We ran DFT (PBEsol) on wurtzite GaP [P63mc] (-0.5% uniaxial strain along [11-20]) and found that its energy relative to the unstrained cell is 0.243 meV/atom and its uniaxial stress, positive in tension is -0.717 GPa.